HfTa3Rh4 (Cm), (001)-plane biaxial strain: -0.8%
functional: PBEsol
remark: without LO-TO splitting
maximum zone-center phonon frequency (no LO-TO splitting): 216 cm-1

TiPd7 (Fm-3m), (001)-plane biaxial strain: +3%
functional: r2SCAN
remark: without LO-TO splitting
maximum zone-center phonon frequency (no LO-TO splitting): 226 cm-1

WMo2STe3Se2 (Cm), -1.5% biaxial strain in the (001) plane
functional: rVV10
remark: without LO-TO splitting
maximum zone-center phonon frequency (no LO-TO splitting): 358 cm-1

Si4GeSn3 (P2), -1.2% uniaxial strain along [001]
functional: GFN1-xTB (tight binding)
remark: without LO-TO splitting
maximum zone-center phonon frequency (no LO-TO splitting): 457 cm-1